First-principles data

Formula & Case & Method & Net spin moment of the cell [μB] & Largest spin moment on one atom [μB] \\
\hline
argyrodite Li6PO5Cl & neutral native Cl interstitial (Cl_{i}), calculated in a cell of 52 atoms & PBEsol+D3 & 1 & 0.377 \\